DFT results

We ran WC on orthorhombic PdPtCuAl (Fmmm) (remark: doubtful: it includes the strain energy of another functional's geometry) and found that its energy of mixing from Pt2CuAl and Pd2CuAl in the Pmmm structure is -13.44 meV/atom.